First-principles data

| compound | symmetry | case | functional | formation energy E_f [eV] |
|---|---|---|---|---|
| Sc2Pt8As | P4/mmm | neutral Pt vacancy (site 2 of 3), 33-atom cell, from the pure elements | r2SCAN | 1.9 |